Compound, System, Method, new Cl–Y bond length in the product [angstrom]
"fluorinated bixbyite Y2O3(111), with 3.1 F per nm²", "ligand transfer F* + BCl3 → Cl* + BFCl2, which hands Cl to a top Y atom (originally bonded to 3 O and 3 F), 1.94 nm² cell", r²SCAN+rVV10, 2.78